ωB97M-V/SMD//B3LYP-D4 gives the second intermediate in the aqueous cleavage of the B-N bond of B(NH2)2-NHB(NH2)2 (a cluster model of boron nitride) by acid hydrolysis with H3O⁺ (3 further explicit waters, etchant at 1 mol/L, associative path; at this point: adduct) a Wiberg bond index of the B–N bond to the leaving group of 0.81, a charge of the central B in Knizia's intrinsic atomic orbital scheme of 0.79 e, a charge of the departing N atom in the intrinsic atomic orbital basis of -0.84 e and a WBI(B–O, new bond) of 0.85.